Computed values

We ran RPBE on rescaled PBEsol geometries on a kink in the close-packed A ledge with a square microfacet on the (111) surface plane of nickel (space group Fm3̄m) (unreconstructed, from the vicinal (9 7 13) surface with kinks 6.1 Å apart and terraces 8.2 Å wide) (remark: the same calculation in r2SCAN+rVV10 missed its lab check) and found that its kink energy is 151 meV, its estimated mean kink–kink distance for noninteracting thermal kinks at T = 25 °C is 44 nm, its estimated mean kink–kink distance for noninteracting thermal kinks at T = 200 °C is 5.2 nm and its estimated mean kink–kink distance for noninteracting thermal kinks at T = 400 °C is 1.9 nm.